Simulation summary

## Ca-doped wurtzite Zn<sub>0.67</sub>Mg<sub>0.33</sub>O with Ca on 16.7% of cation sites, unstressed, disorder represented by a single Zn<sub>24</sub>Mg<sub>16</sub>Ca<sub>8</sub>O<sub>48</sub> quasirandom cell
HSE06 results
remark: not checked against measurements
kt2 (electromechanical coupling): 19.8 %

## wurtzite AlN co-doped with 25% Mg and 25% Zr on the cation sublattice, with the dopants restricted to every other basal plane, fully relaxed Al<sub>24</sub>Mg<sub>12</sub>Zr<sub>12</sub>N<sub>48</sub> supercell
r²SCAN results
remark: the same calculation in r2SCAN+rVV10 missed its lab check
kt2 (electromechanical coupling): 15.0 %

## wurtzite Zn0.67Mg0.33O with Ga on 8.33% of the cation sites and compensating vacancies on 4.17% of the cation sites, stress-free, one quasi-random Zn26Mg16Ga4O48 cell
r²SCAN results
remark: not checked against measurements
kt2 (electromechanical coupling): 19.1 %

## wurtzite GaN with Mg on 16.7% of the cation sites and Sn on 16.7% of the cation sites, stress-free, one quasi-random Ga32Mg8Sn8N48 cell
r2SCAN+rVV10 results
remark: not checked against measurements
kt2 (electromechanical coupling): 3.6 %

## Ca-doped wurtzite ZnS with Ca on 4.17% of cation sites, unstressed, disorder represented by a single Zn<sub>46</sub>Ca<sub>2</sub>S<sub>48</sub> quasirandom cell
LDA results
remark: not checked against measurements
kt2 (electromechanical coupling): 0.9 %

## wurtzite ZnO with Na on 8.33% of the cation sites and Sc on 8.33% of the cation sites, stress-free, one quasi-random Zn40Na4Sc4O48 cell
r2SCAN+rVV10 results
remark: not checked against measurements
kt2 (electromechanical coupling): 13.2 %

## Y-substituted wurtzite ZnO (cation-site fraction 12.5%) with compensating cation vacancies (cation-site fraction 6.25%), unstressed, disorder represented by a single Zn<sub>39</sub>Y<sub>6</sub>O<sub>48</sub> quasirandom cell
PBEsol results
remark: not checked against measurements
kt2 (electromechanical coupling): 10.9 %

## wurtzite-type Zn<sub>0.67</sub>Mg<sub>0.33</sub>O substituted with sodium on 8.33% of the cation sites and compensating oxygen vacancies on 4.17% of the oxygen sites, unstressed, disorder represented by a single Zn<sub>28</sub>Mg<sub>16</sub>Na<sub>4</sub>O<sub>46</sub> quasirandom cell
r²SCAN results
remark: not checked against measurements
kt2 (electromechanical coupling): 15.1 %

## wurtzite ZnS with Cd on 33.3% of the cation sites, stress-free, one quasi-random Zn32Cd16S48 cell
r²SCAN results
remark: not checked against measurements
kt2 (electromechanical coupling): 0.8 %

## wurtzite ZnO with Zr on 2.08% of the cation sites and compensating vacancies on 2.08% of the cation sites, stress-free, one quasi-random Zn46ZrO48 cell
PBEsol results
remark: not checked against measurements
kt2 (electromechanical coupling): 7.5 %

## Mg-doped wurtzite ZnS with Mg on 4.17% of cation sites, unstressed, disorder represented by a single Zn<sub>46</sub>Mg<sub>2</sub>S<sub>48</sub> quasirandom cell
r²SCAN results
remark: not checked against measurements
kt2 (electromechanical coupling): 0.3 %